{"formula": "AgNaClBr", "sg": "R3m", "case": "+1% isotropic strain within the (0001) plane", "xc": "MACE-MPA-0 (machine-learned potential)", "lowest optical phonon at the zone centre (negative if imaginary) [cm⁻¹]": 42.68}
{"formula": "wurtzite CdS", "sg": "P6_3mc", "case": "-2.4% isotropic strain within the (0001) plane", "xc": "DFT-LDA", "lowest optical phonon at the zone centre (negative if imaginary) [cm⁻¹]": 37.89}
{"formula": "In6PAs5", "sg": "Pm", "xc": "MACE-MPA-0 (machine-learned potential)", "lowest optical phonon at the zone centre (negative if imaginary) [cm⁻¹]": 40.87}
{"formula": "Cd3HgS2Te2", "sg": "P3m1", "xc": "PET-OMat-S (machine-learned potential)", "lowest optical phonon at the zone centre (negative if imaginary) [cm⁻¹]": 13.88}
{"formula": "P", "case": "two-dimensional structure, both in-plane lattice constants changed by -0.8%", "xc": "SevenNet-l3i5 (machine-learned potential)", "lowest optical phonon at the zone centre (negative if imaginary) [cm⁻¹]": 139.4}
{"formula": "Al3PAs2", "sg": "P3m1", "xc": "PET-MAD-S 1.6 (machine-learned potential)", "lowest optical phonon at the zone centre (negative if imaginary) [cm⁻¹]": 68.93}
{"formula": "trigonal Te", "xc": "PBE+D3(BJ)", "lowest optical phonon at the zone centre (negative if imaginary) [cm⁻¹]": 82.41}
{"formula": "Ti3MoW2Si3", "sg": "I4mm", "xc": "PET-MAD-S 1.6 (machine-learned potential)", "lowest optical phonon at the zone centre (negative if imaginary) [cm⁻¹]": 66.27}
{"formula": "Cu2Te", "sg": "Fm-3m", "case": "at 9 GPa", "xc": "PET-OMat-S (machine-learned potential)", "lowest optical phonon at the zone centre (negative if imaginary) [cm⁻¹]": 123.3}
{"formula": "NiAs-type NiS", "case": "-1.2% isotropic strain within the (0001) plane", "xc": "PET-OMat-S (machine-learned potential)", "lowest optical phonon at the zone centre (negative if imaginary) [cm⁻¹]": 111.4}
{"formula": "ZnCdAsI", "sg": "R3m", "case": "-2% isotropic strain within the (0001) plane", "xc": "PET-OMAD-S (machine-learned potential)", "lowest optical phonon at the zone centre (negative if imaginary) [cm⁻¹]": 36.31}
{"formula": "ScInN2", "sg": "R-3m", "case": "+3.6% biaxial strain in the (0001) plane", "xc": "PET-OMat-S (machine-learned potential)", "lowest optical phonon at the zone centre (negative if imaginary) [cm⁻¹]": 116.8}